Computed values

amorphous-phase InGaZnO4, O atom (bonded to 1 In and 2 Ga; 2.70 Å from the defect) at an O vacancy holding two H (charge 0; as two H on metals; the missing O was bonded to 1 In, 1 Ga and 1 Zn; nearest metals Ga at 1.9 Å, Zn at 2.3 Å, In at 2.5 Å, Ga at 2.8 Å and Ga at 3.1 Å); HSE06 on r2SCAN geometries (remark: such values missed their lab check; a learned potential made the glass; includes a lasting rearrangement of the glass); quadrupole coupling C_Q of ¹⁷O 5.36 MHz